Calculations on TiCuBi (P6_3/mmc) with DFT (PBE) yield an enthalpy of formation of 0.10 eV per atom.